[r2SCAN+D3(BJ)] Ti2Sn2S7Se in P3m1, on the lattice of Hf2Sn2S7Se: mean distance to the nearest neighbour = 2.536 Å, mean distance from the Ti site to its 6 nearest neighbours = 2.482 Å
[r2SCAN] Ta5WCo4 in P4/mmm, on the lattice of Ta5WMo4: mean distance to the nearest neighbour = 2.780 Å, mean distance from the Co site to its 8 nearest neighbours = 2.779 Å
[r2SCAN] PtRhNiAl3 in P4mm, +2.4% uniaxial strain along [110], other dimensions held: mean distance to the nearest neighbour = 2.545 Å, shortest distance from Pt to its first shell of neighbours = 2.638 Å, longest distance from Pt to its first shell of neighbours = 3.128 Å
[PBEsol] NaPb2GaO4 in I-42m, on the lattice of NaCd2GaO4: mean distance to the nearest neighbour = 1.988 Å, mean distance from the Pb site to its 4 nearest neighbours = 2.298 Å
[r2SCAN] SrBa3Ti4O12 in Amm2, on the lattice of SrPb3Ti4O12: mean distance to the nearest neighbour = 2.069 Å, mean distance from the Ba site to its first shell of neighbours = 2.770 Å
[r2SCAN] ZrReS4, sheet, on the lattice of MoReS4: mean distance to the nearest neighbour = 2.405 Å, height between the outermost atoms = 3.312 Å, mean distance from the Zr site to its 6 nearest neighbours = 2.503 Å
[r2SCAN] CaCoAgSi2 in I-4m2, on the lattice of CaCoCuSi2: mean distance to the nearest neighbour = 2.468 Å, mean distance from the Ag site to its 4 nearest neighbours = 2.374 Å
[r2SCAN] Ni2Sn3 in P-3m1, on the lattice of Ni2In3: mean distance to the nearest neighbour = 2.620 Å, mean distance from the Sn site to its first shell of neighbours = 2.848 Å